Calculated properties

1. AuCuAl4 [I422], (100) surface, 6.2 Å film: PBE+D3 (remark: doubtful: it includes the strain energy of another functional's geometry) surface energy 1.44 J m-2
2. CuSn4 [Ccce], (110) surface, 5.5 Å film: PBEsol workfunction 4.36 eV